DFT results

At the LAK on r2SCAN geometries level, an O atom (bonded to 1 In, 1 Ga and 2 Zn; 3.28 Å from the defect) at an O vacancy (charge +2; the missing O was bonded to 1 Ga and 2 Zn; nearest metals Zn at 2.6 Å, Zn at 2.8 Å, Zn at 2.9 Å, Ga at 2.9 Å and Ga at 3.5 Å) in glassy InGaZnO4 (remark: such values missed their lab check; a learned potential made the glass) shows a quadrupole coupling C_Q of ¹⁷O of 0.88 MHz.
At the r²SCAN level, an O atom (bonded to 1 In and 3 Zn; 3.74 Å from the defect) at interstitial H (charge -1; as a hydroxyl; nearest metals Zn at 2.5 Å, Zn at 2.5 Å, In at 2.5 Å, Zn at 2.6 Å and Zn at 2.8 Å) in amorphous In-Zn oxide (In:Zn = 1:2) (remark: such values missed their lab check; a learned potential made the glass; metals trap two of the electrons, and in HSE06 such forms are almost never as stable as charge +1) shows a quadrupole coupling C_Q of ¹⁷O of 2.17 MHz and a field-gradient asymmetry η of 0.52.